Calculated properties

DFT-r2SCAN gives P_N at an a-type edge threading dislocation in GaN (No. 186) (Burgers vector 1/3⟨11-20⟩, line along [0001], glide plane (1-100), core structure: 8 ring, one defect per 10.4 Å of line) (remark: this method missed its lab check in Si; the clean core has a lower form, which was corrected for; the core shifts or is rebuilt, so it depends on the defects' spacing) a binding energy to the dislocation (positive = attractive) at a Fermi level 0.5 eV above the VBM of 3.79 eV and a binding energy to the dislocation (positive = attractive) at a Fermi level 2.03 eV above the VBM of 3.24 eV.
dielectric-dependent r²SCAN hybrid on r²SCAN geometries predicts that O interstitial at the Ga core of the vacancy-type Frank partial in AsGa (No. 216) (1/3⟨111⟩ partial dislocation, line along ⟨110⟩, fault in the (111) plane, core configuration of lowest energy found, periodic images of the defect 16.0 Å apart along the line) (remark: the same calculation in r2SCAN missed its lab check in Si) has a segregation energy to the dislocation for charge state 0, sign chosen so that positive means attraction of 1.50 eV.
HSE06 on r²SCAN geometries predicts that Si-site Ge in the core of the 90° Si-core Shockley partial in CSi (No. 216) (Burgers vector 1/6⟨112⟩, line along ⟨110⟩, glide plane (111), core structure: glide set, with the double-period reconstruction, one defect per 12.3 Å of line) (remark: the same calculation in r2SCAN missed its lab check in Si) has a segregation energy to the dislocation for charge state 0, sign chosen so that positive means attraction of 0.28 eV.
DFT-r2SCAN predicts that interstitial V at the 90° Shockley partial in Si (Fd-3m) (Burgers vector 1/6⟨112⟩, line along ⟨110⟩, glide plane (111), core structure: glide set, with the double-period reconstruction, one defect per 15.4 Å of line) (remark: this method missed its lab check) has a segregation energy to the dislocation for charge state +1, sign chosen so that positive means attraction of 0.38 eV, a segregation energy to the dislocation for charge state +2, sign chosen so that positive means attraction of 0.22 eV and a segregation energy to the dislocation for charge state 0, sign chosen so that positive means attraction of 0.40 eV.